Calculated properties

[MACE-MPA-0 (machine-learned potential)] Ga3AlAs4 (space group Cm), biaxial ε∥ = +0.5%, (001) plane: volume per atom = 23.7 Å³/atom
[DFT (r2SCAN)] Co2Ni3Cu2 (space group Cm): N(E) within ~0.2 eV of EF = 0.894 states/eV per atom, spin polarisation of the electronic states near the Fermi level = -67.25 %, highest spin magnetic moment among all atomic sites = 1.979 μ_B
[PET-OMAD-S (machine-learned potential)] MgAg2Cd (space group Fm-3m): minimum optical phonon frequency ω_min at the Γ point (imaginary modes negative) = 92.28 cm^-1
[DFT (PBEsol)] Li2FeCuO4 (space group I-4m2), -1% uniaxial deformation along [001]: unit-cell parameter a = 4.043 Å, cell parameter along the c axis = 8.201 Å, calculated density = 4.887 g/cm³, average nearest-neighbor distance = 1.938 Å, shortest center-to-vertex distance in the Fe coordination polyhedron = 1.832 Å, d_max from Fe to its first coordination shell = 2.023 Å
[DFT (PBE)] LiVCl4 (space group I4_1md): magnetic moment per atom = 0.33 μB per atom
[DFT-LDA] WMo3O12, atomically thin sheet, ε_biax = +2% in plane: calculated band gap = 1.80 eV
[DFT-LDA] Pb2SSe (space group Amm2) (remark: doubtful): effective mass of electrons = 0.12 m_e
[DFT (PBE)] CrCoO3 (space group R3c) (remark: not the ground state): calculated density = 5.706 g/cm³, average nearest-neighbor distance = 1.930 Å, unit-cell parameter a = 4.885 Å, cell parameter along the c axis = 13.43 Å, mean distance between the cobalt site and the 6 closest atoms = 1.957 Å